DFT results

| formula | symmetry | functional | result |
|---|---|---|---|
| Ta5VMo4 | P4/mmm, No. 123 | DFT (r2SCAN) | Drude plasma energy ħΩ_p 5.27 eV; RMS Fermi velocity 4.88 ×10⁵ m/s; electrical resistivity times electron MFP 9.62 ×10⁻¹⁶ Ω m²; minimum plasma frequency 4.07 eV; max. plasma freq. 5.78 eV; product of resistivity and electron mean free path along the most favourable axis 8.11 ×10⁻¹⁶ Ω m² |
| SrCaGa2 | Cmcm, No. 63 | DFT (r2SCAN) | Drude plasma energy ħΩ_p 2.74 eV; RMS Fermi velocity 2.97 ×10⁵ m/s; electrical resistivity times electron MFP 21.2 ×10⁻¹⁶ Ω m²; minimum plasma frequency 1.71 eV; max. plasma freq. 3.33 eV; product of resistivity and electron mean free path along the most favourable axis 13.6 ×10⁻¹⁶ Ω m² |
| Ba3AgAl4 | Pmmn | DFT (r2SCAN) | Drude plasma energy ħΩ_p 2.09 eV; RMS Fermi velocity 3.99 ×10⁵ m/s; electrical resistivity times electron MFP 49.9 ×10⁻¹⁶ Ω m²; minimum plasma frequency 0.78 eV; max. plasma freq. 2.95 eV; product of resistivity and electron mean free path along the most favourable axis 27.9 ×10⁻¹⁶ Ω m² |
| ZrTaB2 | Amm2, No. 38 | DFT (r2SCAN) | Drude plasma energy ħΩ_p 4.82 eV; RMS Fermi velocity 5.94 ×10⁵ m/s; electrical resistivity times electron MFP 13.0 ×10⁻¹⁶ Ω m²; minimum plasma frequency 3.43 eV; max. plasma freq. 6.62 eV; product of resistivity and electron mean free path along the most favourable axis 7.24 ×10⁻¹⁶ Ω m² |
| SrPdCuAl5 | Imm2 | DFT (r2SCAN) | Drude plasma energy ħΩ_p 5.20 eV; RMS Fermi velocity 8.70 ×10⁵ m/s; electrical resistivity times electron MFP 16.5 ×10⁻¹⁶ Ω m²; minimum plasma frequency 4.79 eV; max. plasma freq. 5.89 eV; product of resistivity and electron mean free path along the most favourable axis 13.3 ×10⁻¹⁶ Ω m² |
| NbNiZn | P63/mmc | DFT (r2SCAN) | Drude plasma energy ħΩ_p 4.69 eV; RMS Fermi velocity 5.99 ×10⁵ m/s; electrical resistivity times electron MFP 14.9 ×10⁻¹⁶ Ω m²; minimum plasma frequency 2.81 eV; max. plasma freq. 7.09 eV; product of resistivity and electron mean free path along the most favourable axis 8.14 ×10⁻¹⁶ Ω m² |
| Sc4RhAg | F-43m | DFT (r2SCAN) | Drude plasma energy ħΩ_p 1.03 eV; RMS Fermi velocity 1.03 ×10⁵ m/s; electrical resistivity times electron MFP 54.8 ×10⁻¹⁶ Ω m² |
| Mn2Co2NiRhGa2 | P-4m2 | DFT (r2SCAN) | Drude plasma energy ħΩ_p 4.21 eV; RMS Fermi velocity 4.83 ×10⁵ m/s; electrical resistivity times electron MFP 14.2 ×10⁻¹⁶ Ω m²; minimum plasma frequency 4.20 eV; max. plasma freq. 4.21 eV; product of resistivity and electron mean free path along the most favourable axis 13.9 ×10⁻¹⁶ Ω m² |
| Y2RuPt | P4/mmm, No. 123 | DFT (r2SCAN) | Drude plasma energy ħΩ_p 4.12 eV; RMS Fermi velocity 7.32 ×10⁵ m/s; electrical resistivity times electron MFP 22.3 ×10⁻¹⁶ Ω m²; minimum plasma frequency 3.47 eV; max. plasma freq. 5.20 eV; product of resistivity and electron mean free path along the most favourable axis 14.8 ×10⁻¹⁶ Ω m² |
| HfGe2 | Fddd | DFT (r2SCAN) | Drude plasma energy ħΩ_p 5.99 eV; RMS Fermi velocity 8.73 ×10⁵ m/s; electrical resistivity times electron MFP 12.5 ×10⁻¹⁶ Ω m²; minimum plasma frequency 5.75 eV; max. plasma freq. 6.29 eV; product of resistivity and electron mean free path along the most favourable axis 10.7 ×10⁻¹⁶ Ω m² |
| La2ZrRh4Ge3 | P-4m2 | DFT (r2SCAN) | Drude plasma energy ħΩ_p 3.09 eV; RMS Fermi velocity 4.03 ×10⁵ m/s; electrical resistivity times electron MFP 21.4 ×10⁻¹⁶ Ω m²; minimum plasma frequency 2.32 eV; max. plasma freq. 3.41 eV; product of resistivity and electron mean free path along the most favourable axis 17.4 ×10⁻¹⁶ Ω m² |
| LaZn13 | Fm-3c | DFT (r2SCAN) | Drude plasma energy ħΩ_p 4.33 eV; RMS Fermi velocity 7.10 ×10⁵ m/s; electrical resistivity times electron MFP 20.1 ×10⁻¹⁶ Ω m² |
| La3Cu3Si | C2/m | DFT (r2SCAN) | Drude plasma energy ħΩ_p 2.06 eV; RMS Fermi velocity 2.44 ×10⁵ m/s; electrical resistivity times electron MFP 30.9 ×10⁻¹⁶ Ω m²; minimum plasma frequency 1.79 eV; max. plasma freq. 2.50 eV; product of resistivity and electron mean free path along the most favourable axis 21.8 ×10⁻¹⁶ Ω m² |
| PtAg6Au | P4/mmm, No. 123 | DFT (r2SCAN) | Drude plasma energy ħΩ_p 6.66 eV; RMS Fermi velocity 11.5 ×10⁵ m/s; electrical resistivity times electron MFP 13.5 ×10⁻¹⁶ Ω m²; minimum plasma frequency 6.65 eV; max. plasma freq. 6.68 eV; product of resistivity and electron mean free path along the most favourable axis 13.4 ×10⁻¹⁶ Ω m² |
| BaIn2Sn8 | C2/m, No. 12 | DFT (r2SCAN) | Drude plasma energy ħΩ_p 4.73 eV; RMS Fermi velocity 7.88 ×10⁵ m/s; electrical resistivity times electron MFP 18.5 ×10⁻¹⁶ Ω m²; minimum plasma frequency 3.17 eV; max. plasma freq. 5.90 eV; product of resistivity and electron mean free path along the most favourable axis 12.1 ×10⁻¹⁶ Ω m² |
| Cs3Pb2Cl9 | P-3m1, No. 164 | r2SCAN+rVV10 | Drude plasma energy ħΩ_p 0.52 eV; RMS Fermi velocity 2.92 ×10⁵ m/s; electrical resistivity times electron MFP 547 ×10⁻¹⁶ Ω m²; minimum plasma frequency 0.09 eV; max. plasma freq. 0.64 eV; product of resistivity and electron mean free path along the most favourable axis 369 ×10⁻¹⁶ Ω m² |